We ran r²SCAN on In1 Ni4 Sn6 (I-42m) and found that its electronic density of states N(E_F) with SO coupling is 0.53 per eV per atom.
When Au1 I8 Mn2 (C2/m) is calculated with r2SCAN+U+rVV10, the electronic density of states N(E_F) with SO coupling is 0.20 per eV per atom.